DFT results

tetragonal SrAl$_2$Te$_4$ [P4/nbm], -3% biaxial strain in the (110) plane by HSE -> theoretical band gap 1.93 eV